DFT-LDA predicts that polar Pca2₁ Hf₀.₅Zr₀.₅O₂ containing Mg on 6.25% of cation sites together with compensating O-site vacancies on 3.12% of O sites (epitaxial constraint: polar phase (111), biaxial strain 0%, orientation of lowest energy for this phase, 1 SQS, Hf₁₅Zr₁₅Mg₂O₆₂) (remark: not checked against measurements) has a min(apc, bpc, cpc) of 5.008 Å, a median of the three pseudocubic lattice parameters of 5.016 Å and a longest pseudocubic lattice parameter of 5.176 Å.